Simulation summary

Crystal	Symmetry	Case	Method	Mean atomic volume [Å^3/atom]
C<sub>3</sub>Ge<sub>3</sub>Si<sub>5</sub>Zr	P3m1, #156	-	PET-OMAD-S (machine-learned potential)	16
AgAuMg<sub>6</sub>	P4/mmm, #123	-	EAM (force field)	21
Cu2GaAlO4	Pnnm	-3% biaxial strain in the (001) plane	CHGNet 0.3.0 (machine-learned potential)	10
CdHf<sub>4</sub>O<sub>10</sub>Zn	Amm2, #38	-	MACE-MPA-0 (machine-learned potential)	14